First-principles data

| Formula | Symmetry | Case | Functional | Remark | Total energy with respect to the ferromagnetically initialised solution [meV per Co atom] |
|---|---|---|---|---|---|
| Co | Fm-3m | no spin | WC | doubtful: it includes the strain energy of another functional's geometry | 178.3 |